Calculated properties

With DFT-PBEsol, we obtain for ScCsS2 (R3m) an average electron effective mass of 0.58 m_e.
Calculations on a V_{La}^{×} center (next to 10 Ge, 4 Pd and 1 Rh) in PdRhLa2Ge4 (Pm) (32-atom simulation cell, with respect to the elemental phases) with PET-OMAD-S (machine-learned potential) yield an energy of formation of 4.0 eV.
With r²SCAN+rVV10, we obtain for the (001) facet of Al2Nb3C (P4132) (7.1 Å thick layer) a work function φ of 4.0 eV.
Calculations on the (100) facet of MgBa2AsSb (Cmc21) (7.1 Å thick layer) with DFT-PBEsol yield an E_surf of 0.8 J/m².
Calculations on the (010) facet of VCuO3 (Cm) (7.8 Å thick layer) with DFT-PBEsol yield a largest single-site spin moment (m_max) of 0.395 μ_B.
Calculations on Sr5Pt2Sn (Fmmm) with DFT-PBEsol yield an electronic density of states near the Fermi level (within about 0.4 eV) of 0.549 states/eV per atom.
Calculations on an Ir_{Zr}^{×} center in PdIr2Zr (P4/mmm) (32-atom simulation cell, with respect to the elemental phases) with DFT-HSE06 (remark: doubtful: it includes the strain energy of another functional's geometry) yield an energy of formation of 5.4 eV.
With WC, we obtain for the (11-20) facet of Sr2TeBr2 (P-3m1) (4.7 Å thick layer) (remark: doubtful: it includes the strain energy of another functional's geometry) an E_surf of 0.4 J/m².